Calculated properties

O vacancy close to the Ge(001)/GeO$_{2}$ interface (1.9 Å into the amorphous GeO2 from interface 1, total charge 0, reaction: Ge-Ge + H2 → Ge-H + H-Ge) was studied in RPBE (remark: one path at one site in one model; not checked against measurements), where its energy barrier from the initial state to the transition state equals 1.95 eV, its backward barrier equals 1.34 eV and its ΔE$_{rxn}$ equals 0.61 eV.
Within rev-vdW-DF2, the band of the antisymmetric N-H stretch of hydrogen-bonded NH2 bonded to Si (one mode per cell) at the reacting site after the step N-H* + Hf(NEtMe)4 → N-Hf(NEtMe)3* + HNEtMe on β-Si$_{3}$N$_{4}$(0001) with NH$_{2}$ and NH coverages of 6.0 and 6.0 nm⁻² (1.5 nm² surface cell) (remark: not checked against measurements; the product may have lower forms) is found to have an IR intensity per cell with the field normal to the surface of 16 km/mol.
the gas-phase electron-impact dissociative ionization AlHF$_{2}$ + e⁻ → F⁺ + AlHF + 2e⁻ was studied in r2SCAN-D4//ωB97X-D3(BJ) (remark: not checked against measurements), where its thermodynamic threshold energy at 0 K equals 24.15 eV.
Within rev-vdW-DF2//r2SCAN+rVV10, Hf(MeCp)2Me(OMe) adsorbed on Si(100)-(2×1), with one H on each dimer atom (0.42 intact molecules per nm²) (remark: not checked against measurements) is found to have a ΔE$_{ads}$ (negative means binding) of -0.61 eV.
Within a collision-limit estimate on ωB97M-V//PBE0-D3(BJ), the gas-phase reaction Sr(thd)2 → Sr(thd) + thd (thd: 2,2,6,6-tetramethyl-3,5-heptanedionato) (remark: not checked against measurements) is found to have a log10 of the upper-bound first-order rate constant (s⁻¹) in the high-pressure limit at 200 °C of -34.0, a log10 of the upper-bound first-order rate constant (s⁻¹) in the high-pressure limit at 300 °C of -24.3 and a log10 of the upper-bound first-order rate constant (s⁻¹) in the high-pressure limit at 400 °C of -17.4.
Si (Fd-3m) with Bi on 1.56% of the Si sites (7.7×10²⁰ cm⁻³) (periodic array of neutral dopants, at the undoped r2SCAN lattice, no spin-orbit coupling) was studied in HSE06 on r2SCAN geometries (remark: not checked against measurements), where its valence-band shift ΔE$_{v}$ relative to the undoped crystal, aligned at the host cores equals -0.017 eV, its spectral weight retained by the valence band edge equals 98 %, its Bi character of the VBM equals 3.5 %, its E$_{C}$(doped) − E$_{C}$(undoped) with the host cores aligned equals -0.099 eV, its spectral weight P$_{Km}$(k) of the conduction band edge state equals 89 % and its proportion of the CBM wavefunction residing on Bi equals 6.1 %.
Al(CH3CH(CH2)CH3)3Cl adsorbed on Al/Co-terminated CoAl(110) was studied in optB88-vdW//rev-vdW-DF2 (remark: the same calculation in rev-vdW-DF2 missed its lab check), where its E$_{f}$ (vs. Al(s), CH$_{4}$(g), HCl(g), H$_{2}$(g)) equals 4.52 eV.
The reaction Cl* → Cl(g) (desorption of a radical) at a surface Si atom on otherwise H-covered (11$\bar{2}$0) surface of 4H-SiC (with an H-terminated C neighbour, 1.07 nm² supercell) was studied in rev-vdW-DF2//r2SCAN+rVV10 (remark: not checked against measurements), where its energy of desorption equals 4.79 eV.
Si–Cl bond scission in SiCl* to give Si* and Cl* on Ni/Si-terminated NiSi(111) was studied in optB88-vdW//rev-vdW-DF2 (remark: not checked against measurements), where its energy change of the surface reaction, each species adsorbed on its own equals -0.37 eV.
the gas-phase reaction Se(NEtMe)2 + H2O → Se(NEtMe)(OH) + HNEtMe was studied in ωB97M-V//PBE0-D3(BJ) (remark: not checked against measurements), where its reaction enthalpy ΔH$_{r}$ at T = 298 K equals 20.9 kJ/mol, its Gibbs free energy change of the reaction at 298 K and 1 bar equals 11 kJ/mol, its Gibbs free energy change of the reaction at 500 K and 1 bar equals 2 kJ/mol and its Gibbs free energy change of the reaction at 700 K and 1 bar equals -6 kJ/mol.
an unsupported (112) thin film of I41/amd anatase TiO$_{2}$ with a thickness of 6 metal-atom layers (3 H$_{2}$O adsorbed on each surface per 29 Å² cell) was studied in PBEsol on r2SCAN+rVV10 geometries (remark: the same calculation in r2SCAN+rVV10 missed its lab check), where its surface energy σ (mean of both faces, relative to the crystal and free H2O at 0 K) equals -0.72 J/m^2 and its binding energy per adsorbed H$_{2}$O relative to the pristine film (negative for favorable binding) equals -0.969 eV.
the reaction Al(CH3)2ClI* → Al(CH3)2I* + Cl* on Al-terminated Al3Ti(110) was studied in harmonic transition-state theory on RPBE//rev-vdW-DF2 (remark: a lower path, on which other bonds change too, may exist), where its log10 k$_{f}$(200 °C) in s⁻¹ equals 5.2, its log10 k$_{f}$(300 °C) in s⁻¹ equals 6.5 and its log10 k$_{f}$(400 °C) in s⁻¹ equals 7.5.